DFT results

According to PBEsol, orthorhombic LaInHgS3 (Cmcm) has a conduction-band effective mass of 0.46 m₀.